DFT results

RPBE//rev-vdW-DF2 predicts that the cyclic adsorbate cyclo[CH(O)CHCH₂CH₂CHCH] on a Rh(100) slab (remark: the same calculation in rev-vdW-DF2 missed its lab check) has a formation energy taking H₂O(g), CH₄(g) and H₂(g) as reference states of 7.51 eV.
RPBE//rev-vdW-DF2 predicts that OH on C₆H₆-precovered Mo(110) (1.7 C₆H₆/nm²) (in-plane cell area 1.75 nm²) (remark: the same calculation in rev-vdW-DF2 missed its lab check on clean surfaces) has an E_form using H₂O gas and H₂ gas as references of -0.66 eV.
optB88-vdW//rev-vdW-DF2 predicts that NH₂ on F-precovered Ir(211) (14.6 F/nm²) (in-plane cell area 1.09 nm²) (remark: the same calculation in rev-vdW-DF2 missed its lab check on clean surfaces; the layer rearranges into a higher form than its reference, and a lower one may exist; the layer has a lower arrangement that the search missed) has an E_form using NH₃ gas and H₂ gas as references of -0.59 eV and a weakening of adsorption relative to the clean surface (positive if weaker) of 0.70 eV.
r2SCAN+rVV10//rev-vdW-DF2 predicts that Al(CH3)2 adsorbed on Al-terminated RuAl(100) precovered with 6.5 CH3 per nm² (1.07 nm² cell) (remark: the same calculation in rev-vdW-DF2 missed its lab check on clean surfaces; the layer rearranges into a higher form than its reference, and a lower one may exist; an adsorbed state may be short-lived) has a formation energy relative to Al(s), CH₄(g) and H₂(g) of 1.39 eV and a weakening of adsorption relative to the clean surface (positive if weaker) of 0.51 eV.
RPBE//rev-vdW-DF2 predicts that atomic H adsorbed on Ru(10-15) precovered with 2.2 tmm per nm² (1.35 nm² cell, tmm: trimethylenemethane) (remark: the same calculation in rev-vdW-DF2 missed its lab check on clean surfaces; the layer rearranges into a lower form than its reference; the layer has a lower arrangement that the search missed; the search may have missed a lower arrangement of the layer) has a ΔE_form, H₂(g) reference of -0.52 eV and a weakening of adsorption relative to the clean surface (positive if weaker) of 0.01 eV.
DFT-r2SCAN gives a Si vacancy near the interface of SiO₂ on the (11-20) face of 4H-SiC (6.8 Å into the 4H-SiC from interface 1, at a site bonded to 4 C, Fermi level at the VBM of 4H-SiC, against Si) (remark: one site in one model; the defect moves or rebonds away from this site; not checked against measurements) an E^f (q = +2) of 4.76 eV, an E^f (q = +1) of 5.58 eV and an E^f (q = 0) of 7.31 eV.
optB88-vdW//rev-vdW-DF2 gives adsorbed Si(CH₃)₂ on θ-CuAl₂(101) with mixed Al/Cu termination (remark: the same calculation in rev-vdW-DF2 missed its lab check) a formation energy taking CH₄(g), SiH₄(g) and H₂(g) as reference states of 0.27 eV.
r2SCAN+rVV10//rev-vdW-DF2 predicts that Ni(CH3N(CH3)CH2C(CH3)O)(dmap) adsorbed on Al-terminated NiAl(100) (dmap: 1-dimethylamino-2-propoxide) (remark: the same calculation in rev-vdW-DF2 missed its lab check; close to its periodic image, so may depend on the cell's size) has a formation energy E_f with respect to solid nickel and gaseous CH₄, H₂O, NH₃ and H₂ of 5.51 eV.
r2SCAN+rVV10//rev-vdW-DF2 predicts that AlH(CH₃)(ads) on (Al,Ir)-terminated IrAl(110) with preadsorbed Al (3.9 nm⁻²) (in-plane cell area 1.02 nm²) (remark: the same calculation in rev-vdW-DF2 missed its lab check on clean surfaces; an adsorbed state may be short-lived) has an E_f relative to Al(s) and CH₄(g) of -0.84 eV.
RPBE//rev-vdW-DF2 predicts that SiHI₂ on Si-terminated CoSi₂(111) with 1.8 preadsorbed PF₃ per nm² (in-plane cell area 1.12 nm²) (remark: the same calculation in rev-vdW-DF2 missed its lab check on clean surfaces) has a formation energy taking HI(g), SiH₄(g) and H₂(g) as reference states of -1.54 eV.
HISS predicts that the hydrogen interstitial (H_i) in the vicinity of the monolayer WSe₂/a-Al₂O₃ interface (3.3 Å into the amorphous Al2O3 from interface 2, bonded to 1 O at charge +1, bonded to 2 Al at charge -1, Fermi level at the VBM of monolayer WSe2, against H2 molecules) (remark: one site in one model; not checked against measurements) has an E^f (q = -1) of 1.64 eV.
RPBE//rev-vdW-DF2 gives CH3CH(CH3)N adsorbed on Al/Cu-terminated η2-CuAl(001) (axes b < c < a) (remark: the same calculation in rev-vdW-DF2 missed its lab check) a formation energy taking CH₄(g), NH₃(g) and H₂(g) as reference states of 2.89 eV.